- Ta2ZnBrCl5 [Cm]: vdW-DF2 (remark: doubtful: it includes the strain energy of another functional's geometry) energy relative to the composition-weighted average of Ta2ZnBr6 and Ta2ZnCl6 in their C2/m forms 7.078 meV per atom